At the the study of a defect (r2SCAN+rVV10, against HSE06's band edges) level, Ge at the As position (Ge_{As}) in BiAs3O6 in P-1, #2 shows a dopant E_form (mid-gap Fermi level) of 1.63 eV.
At the the study of a defect (r2SCAN, against HSE06's band edges) level, Be at the B position (Be_{B}) in Ba3In(BO3)3 in R-3, #148 shows a dopant E_form (mid-gap Fermi level) of 0.35 eV.